First-principles data

- KTl2Cl4 (space group C2/m): r²SCAN+rVV10 shifted to the HSE06 gap n(0) 1.86, high-frequency relative permittivity 3.45, optical constant n at 589 nm 1.92, Δn(λ → ∞) 0.038, Δn at 589 nm 0.046, optical absorption edge at 1 μm⁻¹ (direct transitions only) 2.86 eV
- YZrMo4 (space group #216): DFT (r2SCAN) volume-normalised absorption cross-section of a small spherical particle in water over 400–700 nm 9.8 μm²/μm³, volume-normalised absorption cross-section of a small spherical particle in water over 700–1350 nm 3.1 μm²/μm³
- Rb3Mn2I2Br5 (space group I4/mmm): r²SCAN+U+rVV10 ΔE_hull 0.0 meV per atom, theoretical density 4.17 g/cm^3, E_form (SOC) -1.547 eV atom⁻¹
- Ca2GaSi3 (space group #44): DFT (r2SCAN) hyperbolic bandwidth 0.00 eV, mean ε2 over 800–2500 nm (interband only, no Drude term) 25